When a full inhibitor layer of trimethoxy(propyl)silane (bound by Si(nPr)(OMe)3 → SiC5H13O2* + CH2O* + ½ H2) on clean tungsten (110) surface (inhibitor coverage 2.0 nm⁻² (molecules), 1.48 nm² cell) is calculated with RPBE//r2SCAN+rVV10 (remark: r2SCAN+rVV10 missed its lab check on layers' densities and losses; its electronic state is in doubt), the average reaction energy per molecule is 0.61 eV and the reaction energy of putting back the most weakly held molecule is 1.42 eV.
We ran rev-vdW-DF2//r2SCAN+rVV10 on a full inhibitor layer of iodoethane (bound by EtI → C2H5* + I*) on non-crystalline HfO₂ with 6.7 surface OH groups per square nanometer (inhibitor coverage 1.7 nm⁻² (molecules), 1.19 nm² cell) (remark: r2SCAN+rVV10 missed its lab check on layers' densities and losses; one patch of a glass that a learned potential made) and found that its average reaction energy per molecule is -1.08 eV and its reaction energy of putting back the most weakly held molecule is -1.00 eV.
We ran rev-vdW-DF2//r2SCAN+rVV10 on a full inhibitor layer of aniline (bound by aniline → C6H6N* + ½ H2) on clean molybdenum (110) surface (inhibitor coverage 2.6 nm⁻² (molecules), 1.54 nm² cell) (remark: r2SCAN+rVV10 missed its lab check on layers' densities and losses) and found that its average reaction energy per molecule is -2.77 eV and its reaction energy of putting back the most weakly held molecule is -2.52 eV.
We ran optB88-vdW//r2SCAN+rVV10 on a full inhibitor layer of hexafluoroacetylacetone (enol) (bound by Hhfac → C5HO2F6* + ½ H2) on bare Cu(111) (1.48 nm² cell, 2.7 molecules per nm²) (remark: r2SCAN+rVV10 missed its lab check on layers' densities and losses) and found that its average reaction energy per molecule is -0.77 eV and its reaction energy of putting back the most weakly held molecule is -0.90 eV.